Simulation summary

Q: What does r²SCAN give for the (10-11) surface of EuCuP [P63/mmc] (ending in Eu over Cu)?
A: The work function is 2.54 eV.

Task: estimate the r²SCAN result for the (001) surface of CaV4O10 [Pmm2] (ending in 2 O over Ca).
Answer: work function 4.46 eV